First-principles data

At the DD-r²SCAN level, hafnium-site iridium in m-HfO2 (M_tot = 1 μ_B at q = -4, M_tot = 0 μ_B at q = -5, metastable state at q = -5) (remark: one charge is never the lowest (negative U); an unsure charge correction) shows a configuration coordinate displacement ΔQ for the -4/-5 transition of 4.54 amu^½ Å and a maximum ionic displacement between the -4 and -5 charge states of 0.26 angstrom. At the HSE level, a pair made of an aluminum substitutional and a gold substitutional in diamond cubic Si (total magnetic moment 1 μB for q = -1 and 0 μB for q = -2) shows a configuration coordinate displacement ΔQ for the -1/-2 transition of 2.29 amu^½ Å and a maximum ionic displacement between the -1 and -2 charge states of 0.12 angstrom. At the HSE level, As on Si's site next to interstitial H in alpha-quartz SiO2 (space group P3221) (net spin 1 μB at charge +1 and 0 μB at charge 0, in a metastable form at charge 0) (remark: one charge is never the lowest (negative U)) shows a configuration coordinate displacement ΔQ for the +1/0 transition of 4.42 amu^½ Å and a maximum ionic displacement between the +1 and 0 charge states of 0.41 angstrom. At the r²SCAN level, silicon-site iridium in β-Si3N4 (space group P63/m, #176) (total magnetic moment 0 μB for q = +1 and 1 μB for q = 0) shows a configuration coordinate displacement ΔQ for the +1/0 transition of 1.75 amu^½ Å and a maximum ionic displacement between the +1 and 0 charge states of 0.12 angstrom.